First-principles data

When a Pb substitutional on Ta (PbTa) in ordered Ta0.5Nb0.5C (P3m1) (sublattice concentration 1/9) is calculated with PET-OMAD-S (machine-learned potential), the energy of substitution is 4.8 eV.
When a C substitutional on N (CN) (next to 3 Ge and 1 Si) in ordered Ge1.5Si1.5N4 (R-3m) (sublattice concentration 1/16) is calculated with revPBE+D3(BJ) (remark: doubtful: it includes the strain energy of another functional's geometry), the energy of substitution is 3.5 eV.
When a Bi substitutional on Sn (BiSn) (site 2 of 2) in ordered Sn0.5Ge0.25Si0.25O2 (Cmm2) (sublattice concentration 1/4) is calculated with PBE+D3(BJ) (remark: doubtful: it includes the strain energy of another functional's geometry), the energy of substitution is 3.0 eV.
We ran PBE+D3(BJ) on Cl substituting for S (site 2 of 2) in TaS2 (R-3m) (1 in 16) and found that its energy of substitution is 0.0 eV.
We ran DFT-PBE on Nb substituting for Sn in Cu2ZnSnS4 (I-4) (1 in 4) and found that its energy of substitution is -0.6 eV.
When a N substitutional on S (NS) in TiMoS2Se2 (P-6m2) (sublattice concentration 1/8) is calculated with MACE-MPA-0 (machine-learned potential) (remark: doubtful: it includes the strain energy of another functional's geometry), the energy of substitution is 0.9 eV.
When a Ga substitutional on Ge (GaGe) in ordered Ge0.5Si0.5O2 (P-421m) (sublattice concentration 1/4) is calculated with DFT-PBEsol, the energy of substitution is 1.2 eV.
When a Co substitutional on Cr (CoCr) in CrF3 (R-3c) (sublattice concentration 1/8) is calculated with DFT-PBEsol (remark: doubtful), the energy of substitution is 3.5 eV.
We ran PET-OMat-S (machine-learned potential) on Sn substituting for Sb in In3As2Sb (P3m1) (1 in 4) and found that its energy of substitution is 0.6 eV.
When an As substitutional on S (AsS) in HfOS (P213) (sublattice concentration 1/8) is calculated with revPBE (remark: doubtful: it includes the strain energy of another functional's geometry), the energy of substitution is 3.1 eV.
We ran DFT-PBE on a Br substitutional on S (BrS) in galena (PbS) (Fm-3m) (sublattice concentration 1/16) (remark: doubtful) and found that its energy of substitution is 0.2 eV.
We ran DFT-r2SCAN on a F substitutional on O (FO) (site 1 of 3) in ordered Ba0.5Sr0.5TaO3 (P4/mmm) (sublattice concentration 1/24) and found that its energy of substitution is 1.7 eV.
We ran MACE-MPA-0 (machine-learned potential) on a Ga substitutional on Zn (GaZn) in Hf2CuZnSi4 (P-4m2) (sublattice concentration 1/4) and found that its energy of substitution is 0.1 eV.
We ran DFT-PBEsol on a Pb substitutional on Ba (PbBa) in cubic perovskite BaRuO3 (sublattice concentration 1/7) (remark: doubtful) and found that its energy of substitution is 4.4 eV.
We ran DFT-r2SCAN on a Cd substitutional on Al (CdAl) (next to 9 Al and 5 Ru) in Ru2Al3 (I4/mmm) (sublattice concentration 1/27) and found that its energy of substitution is 2.6 eV.
When an O substitutional on N (ON) in ordered Sc0.5Al0.5N (R-3m) (sublattice concentration 1/14) is calculated with MACE-MPA-0 (machine-learned potential), the energy of substitution is -2.8 eV.